Computed values

Formula & Symmetry & Case & Method & Remark & Activation energy of diffusion with equilibrium vacancies (Rh-rich) [eV] & Activation energy of diffusion with equilibrium vacancies (Al-rich) [eV] \\
\hline
RhAl & Pm-3m & Sn diffusing by the vacancy mechanism, Al-substitutional, in a pair with V_Al, rich limits at Δμi = 0 or zero vacancy formation energy, whichever is reached first, without other compounds & PBEsol on r2SCAN geometries & the same calculation in r2SCAN missed its lab check; diffusion in real samples may be far faster & 1.89 & 3.82 \\